Computed values

We ran DD-PBE0 on HSE06 geometries on the point defect Se(N) in aluminum nitride (charge 0, spin 1/2, about Cs symmetry, nucleus: Al with 4 N at 1.90 to 1.92 Å and 1 Al at 2.64 Å, 2.64 Å from the atom with the most spin, mean of 2 alike) and found that its quadrupole coupling eQVzz/h of ²⁷Al is 2.24 MHz and its net spin on the atom (in its Voronoi cell) is 0.112 electrons. We ran PBEsol on HSE06 geometries on the C(O)–C(O) complex in alpha-alumina (R-3c) (charge 0, spin 1, about C1 symmetry, nucleus: Al with 5 O at 1.86 to 2.01 Å and 1 C at 1.98 Å, 1.98 Å from the atom with the most spin, mean of 2 alike) and found that its quadrupole coupling eQVzz/h of ²⁷Al is -7.14 MHz and its net spin on the atom (in its Voronoi cell) is 0.068 electrons.